{"compound": "TaMoCo6", "space_group": "P4/mmm", "system": "Nb substituting for Mo, 1 in 4", "method": "PBE", "DOS near E_F (about ±0.4 eV) [states/eV per atom]": 0.991, "near-E_F spin polarization [%]": -0.92, "total magnetization of the cell [μB]": 0.786, "largest local magnetic moment (spin contribution) [μB]": 0.054}
{"compound": "Ba1 F4 Sr1", "space_group": "R-3m, rhombohedral", "system": "(11-20) surface, 4.3-Å-thick slab", "method": "PBE", "calculated energy gap [eV]": 5.72}
{"compound": "Hf1 O4 Zr1", "space_group": "Cmmm, orthorhombic", "system": "(100) surface, 13.7-Å-thick slab", "method": "AM05", "E_vac − E_CBM [eV]": 3.56}
{"compound": "Al2 Se1 Te1", "system": "neutral tellurium vacancy in a sheet, simulation box of 36 atoms", "method": "PBE+D3(BJ)", "calculated largest eigenvalue gap in the neighborhood of the Fermi level [eV]": 1.143, "calculated gap between the highest occupied and lowest unoccupied levels [eV]": 1.143}
{"compound": "Co1 Fe1 Ni1", "space_group": "I4mm, tetragonal", "system": "aluminum dopant on a cobalt site, substitution level 1/9", "method": "PBEsol", "DOS near E_F (about ±0.4 eV) [states/eV per atom]": 1.054, "near-E_F spin polarization [%]": -44.35, "total magnetization of the cell [μB]": 39.46, "largest local magnetic moment (spin contribution) [μB]": 2.440}
{"compound": "Al2 As5 Ga2 In1", "space_group": "Cm, monoclinic", "system": "(010) surface, 4.1-Å-thick slab", "method": "PBE", "VBM depth below vacuum [eV]": 5.37}
{"compound": "sphalerite-type CdTe", "system": "manganese dopant on a cadmium site, substitution level 1/16", "method": "PET-OMat-S (machine-learned potential)", "energy of substitution [eV]": 0.64}
{"compound": "Ga3AlAs4", "space_group": "Cm", "system": "(010) surface, 8.1 Å film", "method": "SCAN", "E_vac − E_CBM [eV]": 3.85}
{"compound": "K1 Li1 O6 Ta2", "space_group": "C2, monoclinic", "method": "PBEsol", "calculated energy gap [eV]": 4.22}
{"compound": "Cd1 O2 Zn1", "space_group": "P3m1, trigonal", "system": "(11-20) surface, 5.1-Å-thick slab", "method": "PBEsol", "E_vac − E_CBM [eV]": 4.71}
{"compound": "HgZn2SeTe2", "space_group": "P3m1", "system": "(11-20) surface, 4.3 Å film", "method": "PBE", "remark": "doubtful: it includes the strain energy of another functional's geometry", "surface energy σ [J m-2]": 0.18}
{"compound": "Ge2 N4 Si1", "space_group": "Pm, monoclinic", "system": "aluminum dopant on a germanium site (site 2 of 4), substitution level 1/8", "method": "PBEsol", "energy of substitution [eV]": -0.94}